Computed values

| Formula | Space group | System | Theory | Remark | Result |
|---|---|---|---|---|---|
| gas-phase silylation Cu(hfac)(vtms) + SiH4 → Cu(SiH3)(vtms) + Hhfac | - | Hhfac: hexafluoroacetylacetone (enol), hfac: hexafluoroacetylacetonate, vtms: vinyltrimethylsilane, SiC5H12 | PBE0-D3(BJ)//ωB97X-D3(BJ) | not checked against measurements | reaction enthalpy ΔHr (298 K) 134.5 kJ/mol |
| BuNH2 adsorbed on Si0.5Ge0.5(100)-(2×1), with one H on each dimer atom | - | coverage 0.82 per nm², intact | r2SCAN+rVV10 | one random arrangement of the alloy | surface preparation energy (distortion to the adsorption geometry) 0.01 eV; adsorbate distortion energy 0.01 eV; interaction energy of adsorbate and substrate frozen in their adsorbed geometries -0.43 eV; nonlocal dispersion contribution to the adsorption energy -0.25 eV |
| tetragonal rutile SnO2 | - | v_Sn, charge -3, spin 1/2, about C1 symmetry, nucleus: O with 3 Sn at 2.07 to 2.08 Å, 2.61 Å from the atom with the most spin | DD-PBE0 on HSE06 geometries | - | ¹⁷O A_iso -13.2 MHz; b(¹⁷O) in A∥ = a + 2b -12.2 MHz; eQV_zz/h at the ¹⁷O nucleus 5.76 MHz; Voronoi atomic spin population ρ 0.065 electrons |
| non-crystalline In–Ga–Zn oxide with [In]:[Ga]:[Zn] = 1:3:2 | - | Zn atom (bonded to 4 O; 3.05 Å from the defect) at interstitial H (charge -1; as H on metal; nearest metals Zn at 1.8 Å, In at 1.8 Å, Ga at 2.6 Å, Zn at 2.9 Å and Zn at 3.0 Å) | DFT (r2SCAN) | such values missed their lab check; a learned potential made the glass; usually not the lowest form at this charge | ⁶⁷Zn quadrupolar coupling constant C_Q 31.1 MHz; quadrupole asymmetry parameter η 0.39 |
| wurtzite AlN | P63mc | Ge on N's site, charge +2, spin 3/2, about C3v symmetry, nucleus: Al with 4 N at 1.86 to 1.90 Å, 4.9 Å from the atom with the most spin, mean of 6 alike | DD-PBE0 on HSE06 geometries | the isotropic part lacks core polarization | isotropic hyperfine parameter a for ²⁷Al 2.61 MHz; axial part b of the aluminum-27 hyperfine interaction (A∥ = A_iso + 2b) 0.59 MHz |
| non-crystalline In–Ga–Zn oxide with [In]:[Ga]:[Zn] = 1:1:4 | - | O atom (bonded to 3 In and 1 Zn; 3.89 Å from the defect) at interstitial H (charge +1; as a hydroxyl; nearest metals Zn at 2.5 Å, In at 2.6 Å, Ga at 2.7 Å, In at 2.8 Å and Zn at 2.9 Å) | HSE06 on r2SCAN geometries | such values missed their lab check; a learned potential made the glass | ¹⁷O quadrupole coupling constant (C_Q) 2.35 MHz |
| one Li atom on a free-standing 1H-MoS2 sheet with an isolated Mo vacancy | - | - | r2SCAN+rVV10 | not checked against measurements; a trap on the path costs more to leave; leaving the opening costs more | Eb for penetration through the sheet, from the landing site 0.01 eV |
| HfO2 with the monoclinic P21/c structure and 6.25% cationic substitution by C | - | stress-free, one quasi-random Hf30C2O64 cell | DFT-LDA | not checked against measurements | one third of the trace of the optical dielectric tensor 4.81 |